optB88-vdW run on Pt5AlSn (space group P4/mmm) finished: D(E) averaged from about 0.2 eV below to about 0.2 eV above EF = 0.477 states/eV per atom
mTASK run on rhombohedral thallium bismuth ditelluride (TlBiTe2) (space group R3m, rhombohedral) finished: calculated minimum direct energy gap = 1.378 eV